SiH2I2 adsorbed on a full inhibitor layer of aniline (bound by aniline → C6H6N* + ½ H2; 4.5 per nm²), less one molecule per cell, on bare TiN(100) slab (1.78 nm² supercell, gas pressure 10 Pa) was studied in transition-state theory on optB88-vdW//r2SCAN+rVV10 (remark: not checked against measurements; with estimated vibrations), where its log10 of the equilibrium fractional coverage by the intact molecule, ignoring reactions (400 °C) equals -6.7.

antipolar orthorhombic (Pbca) HfO2 with Lu on 3.12% of the cation sites and Nb on 3.12% of the cation sites (stress-free, one quasi-random Hf30LuNbO64 cell) was studied in DFT (PBEsol) (remark: not checked against measurements), where its shortest edge of the pseudocubic cell equals 4.992 Å, its middle edge of the pseudocubic cell equals 5.048 Å and its longest edge of the pseudocubic cell equals 5.219 Å.

The etch step *Hf + *OH + HCl(g) + H2O(g) → *Hf-Cl + H2O(g) + H2O(g) (HCl turning OH into H2O, with H2O as the proton's relay) on hydroxylated m-HfO2(001) [7.6 bridging OH nm⁻²] (1.06 nm² surface cell) was studied in RPBE//r2SCAN+rVV10 (remark: not checked against measurements), where its reaction energy (from the separated reactants to the separated products) equals -0.06 eV, its reaction energy (from the separated reactants to the separated products, at the best site found) equals 0.12 eV and its reaction energy (from the separated reactants to the adsorbed products, before desorption) equals -0.68 eV.

Within RPBE//rev-vdW-DF2, the reaction cyclo[CCH2CH2CH(O)CHCH2CH2CH]* + O* → cyclo[CCH(O)CH2CH2CCHCH2CH2]* + OH* on Rh(111) is found to have an activation barrier from the separately adsorbed reactants of 1.22 eV.

An O atom (bonded to 3 Ga; 3.13 Å from the defect) at an O vacancy holding one H (charge -1; as H on metal; the missing O was bonded to 3 Ga; nearest metals Ga at 1.1 Å, Ga at 1.6 Å, Ga at 2.5 Å, Ga at 3.1 Å and Ga at 3.4 Å) in amorphous Ga2O3 was studied in LAK on r2SCAN geometries (remark: such values missed their lab check; a learned potential made the glass; metals trap two of the electrons, and in HSE06 such forms are almost never as stable as charge +1), where its quadrupole coupling C_Q of ¹⁷O equals 5.86 MHz.

Within r2SCAN+rVV10, Ir_5 cluster on the clean α-MoO3(010) surface (most stable configuration found, no reaction with the surface) (remark: this method missed its lab check; an atom lies within the surface; rests on an intact structure that is metastable against reacting with the surface) is found to have an energy to detach one atom as an isolated adatom of 1.74 eV.

Within ωB97M-V//ωB97X-D3(BJ), gaseous Si(OMe)3(O2CH) (name: (formato)trimethoxysilane) (remark: not checked against measurements) is found to have a vertical ionization energy of 10.68 eV and an adiabatic ionization energy of 9.66 eV.

Nb on Zn's site in wurtzite ZnO [P63mc] (charge +3, no free-carrier scattering, 1e20 defects/cm³, averaged over directions) was studied in HSE06 (partly with r2SCAN force constants) + T-matrix and Boltzmann transport (remark: the same calculation in r2SCAN missed its lab check on dopants that give free carriers; the defect's scattering is probably a little low; the change in the bonds probably reaches beyond the atoms calculated), where its lattice thermal conductivity at 200 K equals 39.4 W/(m K), its lattice thermal conductivity at 400 K equals 21.4 W/(m K) and its lattice thermal conductivity at 600 K equals 14.8 W/(m K).

the second transition state in the aqueous oxidation of the Si-Si bond of Si(SiH3)2(OH)-SiH3 (a cluster model of silicon) by H2O2 (1 further explicit water, etchant at 1 mol/L, multistep oxidation; at this point: Si-O forms, Si-Si breaks, O-O breaks and 2 H transfers) was studied in ωB97M-V/SMD//B3LYP-D4, where its Si-Si Wiberg bond order (bond to the leaving group) equals 0.79, its intrinsic atomic orbital charge on the central Si equals 0.76 e and its intrinsic atomic orbital charge on the leaving Si equals 0.34 e.

Ge-Ge bond breaking in Ge(GeH3)(SiH3)(OH)-GeH3 (cluster model of SiGe, etchant: HF, solvent: water) (explicit solvation by 3 further H2O, 1 mol dm⁻³ etchant, direct mechanism involving no adduct, as an alternative to the lowest route found) was studied in PBE0-D3(BJ)/SMD//B3LYP-D4 (remark: this method missed its lab check; rough, as a constrained structure stands in for a saddle; ωB97M-V's barriers for Ge and SiGe are far above those from measured etch rates), where its Gibbs energy barrier at 25 °C (largest rise from the reactants or any minimum reached first) equals 142.1 kJ/mol.

Within r2SCAN meta-GGA, a zinc substitutional (ZnNb) in niobium metal (Nb) [Im-3m, No. 229] is found to have a relaxation volume (216-site supercell) of -3.9 Å³, a distance from the defect atom to the nearest Nb atom of 2.87 Å and a Bader charge of the Zn defect atom of -0.71 e.

Within ωB97M-V//ωB97X-D3(BJ), loss of I⁺ from gas-phase MoI3⁺ leaving neutral MoI2 (remark: not checked against measurements; includes a large, rough spin-orbit shift) is found to have a dissociation energy at 0 K of 4.23 eV.

O vacancy in amorphous In–Zn–O with a cation ratio In:Zn of 5:1 (mean of the values at the individual sites) was studied in DD-PBE0 (remark: a learned potential made the glass; not checked against measurements), where its lowest single-hop barrier (charge +2, the vacancy moves) equals 0.56 eV.

Within r2SCAN meta-GGA, Si at the coincidence interface of Rh(111) with Si-terminated 3C-SiC(111) (substituting on the most compressed Rh site, one solute atom per 0.75 nm², matched at 4:3 surface cells, rotated by 30°, SiC strained by 0.7% and 0.7%) (remark: not checked against measurements; an idealized interface, with no sites tried inside the SiC) is found to have a segregation energy from a substitutional site in bulk Rh (negative if bound) of -0.07 eV.

Bis(ethylcyclopentadienyl)ruthenium adsorbed on 1 ML H(fcc)/Ru(0001) (1.01 nm² supercell) was studied in r2SCAN+rVV10, where its shortest distance from the molecule's H to the surface's Ru equals 2.82 Å and its net Bader charge of the adsorbed molecule equals 0.06 e.

Within DFT (PBEsol), pseudomorphic Ag on a WSe2 monolayer (remark: the same calculation in r2SCAN+rVV10 missed its lab check on wetting) is found to have an energy per atom to add monolayer 1 from the unstrained bulk metal (negative if it wets) of 1.17 eV, an energy per atom to add monolayer 2 from the unstrained bulk metal of 0.21 eV, an energy per atom to add monolayer 3 from the unstrained bulk metal of 0.06 eV, a change in surface energy from the first monolayer, against the bulk metal of 2.02 J/m² and a binding energy per atom of the first monolayer against free atoms (positive if bound) of 1.92 eV.

polar orthorhombic (Pca21) Hf0.5Zr0.5O2 with Ga on 6.25% of the cation sites and compensating vacancies on 1.56% of the O sites (ε_biax = -3%, (001) film, one Hf15Zr15Ga2O63 SQS, monodomain, axes: 1 long, 3 along P (P = 0 in fluorite)) was studied in r2SCAN meta-GGA (remark: not checked against measurements), where its elastic constant C44 equals 80 GPa, its elastic constant C55 equals 83 GPa and its elastic constant C66 equals 132 GPa.

Within r2SCAN meta-GGA, an In atom (neighbours O at 2.10, 2.12, 2.14, 2.20 and 2.23 Å; nearest metal Zn at 3.01 Å; 3.61 Å from the defect) at an O vacancy holding one H (charge 0; as H on metal; the missing O was bonded to 1 In, 1 Ga and 1 Zn; nearest metals Ga at 1.7 Å, Zn at 1.9 Å, Zn at 2.9 Å, In at 3.1 Å and In at 3.6 Å) in low-density a-InGaZnO4 model with ρ = 5.24 g·cm⁻³ (remark: not checked against measurements; a learned potential made the glass; it may ionize in a larger cell; this method's Ga and In couplings were 30 to 70% too small in two measured radicals; the isotropic part lacks core polarization) is found to have an isotropic ¹¹⁵In hyperfine coupling of 225 MHz, a principal ¹¹⁵In hyperfine value (smallest in size) of 224 MHz, a principal ¹¹⁵In hyperfine value (middle in size) of 224 MHz and a principal ¹¹⁵In hyperfine value (largest in size) of 227 MHz.

The complex formed by the hydrogen interstitial and aluminum on the zirconium site (H_i–Al_Zr) in HZO (HfZrO4) [Pc, No. 7] (defect with net charge 0 in the polar orthorhombic polymorph, (001) planes occupied alternately by hafnium and zirconium) was studied in r2SCAN meta-GGA (remark: such values missed their lab check, which had only other elements), where its initial-state Zr 3d binding-energy shift from the perfect crystal (one atom 3.2 Å from the defect's centre) equals 0.13 eV, its initial-state Hf 4f binding-energy shift from the perfect crystal (one atom 3.3 Å from the defect's centre) equals 0.18 eV, its initial-state Zr 3d binding-energy shift from the perfect crystal (one atom 3.4 Å from the defect's centre) equals -0.23 eV, its initial-state Hf 4f binding-energy shift from the perfect crystal (one atom 3.4 Å from the defect's centre) equals -0.23 eV and its initial-state Hf 4f binding-energy shift from the perfect crystal (one atom 4.1 Å from the defect's centre) equals -0.08 eV.

Within DFT (PBEsol), wurtzite GaN with B on 4.17% of the cation sites ((0001) film at +2% biaxial strain, one quasi-random Ga46B2N48 cell, uniform polarization reversal through the layered hexagonal structure) (remark: the same calculation in r2SCAN+rVV10 missed its lab check; real films switch at far lower fields) is found to have an intrinsic coercive field from the path's steepest slope (forward) of 36.6 MV/cm and an intrinsic coercive field from the path's steepest slope (backward) of 36.6 MV/cm.

The reaction N(surface) + 3/2 F2(g) → 3 F(surface) + 1/2 N2(g) on initially bare β-Si3N4(10-10), after replacing 6.0 N per nm² by 3 F each (1.32 nm² cell) was studied in r2SCAN+rVV10 (remark: not checked against measurements; a rebuilt layer, which a real surface needn't reach), where its mean reaction energy (from zero up to this coverage) equals -12.61 eV.

Within r2SCAN + T-matrix and Boltzmann transport, As on N's site in wurtzite GaN [P63mc] (neutral, 1e20 defects/cm³, averaged over directions) (remark: this method missed its lab check) is found to have a lattice thermal conductivity at 300 K (with only the defect's mass change) of 170 W/(m K) and a lattice thermal conductivity at 300 K (with only the defect's force-constant change) of 157 W/(m K).

polar orthorhombic (Pca21) ZrO2 with Y on 6.25% of the cation sites and compensating vacancies on 1.56% of the O sites ((001) film at -3% biaxial strain, one quasi-random Zr30Y2O63 cell, uniform polarization reversal with oxygen crossing the cation planes, through Pbcm) was studied in DFT (PBEsol) (remark: the same calculation in r2SCAN+rVV10 missed its lab check; real films switch at far lower fields), where its intrinsic coercive field from the path's steepest slope (forward) equals 16.2 MV/cm and its intrinsic coercive field from the path's steepest slope (backward) equals 15.0 MV/cm.

Within ωB97M-V/SMD//B3LYP-D4, the second intermediate in the aqueous cleavage of the Si-Si bond of SiH2(OH)-SiH2PH2 (a cluster model of phosphorus-doped silicon) by HF2⁻ (3 further explicit waters, etchant at 1 mol/L, associative path; at this point: with the bond broken and a new group on the center) is found to have an intrinsic atomic orbital charge on the central Si of 1.42 e, an intrinsic atomic orbital charge on the leaving Si of -0.15 e and a Si-F Wiberg bond order (new bond) of 0.59.